First-principles data

With rev-vdW-DF2//r²SCAN+rVV10, we obtain for the reaction SiMe3(NMe2) → SiMe3* + NMe2* (opening one of the surface's Si-N bonds; SiMe3(NMe2) = (dimethylamino)trimethylsilane) on amorphous Si3N4 bearing 4.3 fluorine atoms and 4.3 NH groups per square nanometer (cell footprint 1.16 nm²) (remark: not checked against measurements; its edge-sharing tetrahedra may be unusually reactive; one patch of a glass that a learned potential made; the slab has a lower form) a reaction energy with the products still adsorbed, referenced to the separated reactants of -0.70 eV.
With r²SCAN+rVV10, we obtain for the reaction [C2H5O]* + HfI4 → I* + [C2H5O]HfI3 at a full inhibitor layer of ethanol (bound by EtOH → C2H5O* + ½ H2; 5.7 per nm²) on bare Ru(0001) (1.57 nm² cell) (remark: not checked against measurements; the separated products may be too high) a reaction energy from the separated reactants to the separated products of -0.77 eV.